compound  symmetry  system  functional  trap level Et − Ev (3+/2+) [eV]  trap depth Ec − Et (3+/2+) [eV]
anatase TiO2  I41/amd  Ga on Ti's site  HSE06  0.78  2.89